First-principles data

SrCuBi [P4/nmm]; OFR2 (remark: doubtful: it includes the strain energy of another functional's geometry); formation enthalpy -0.52 eV/atom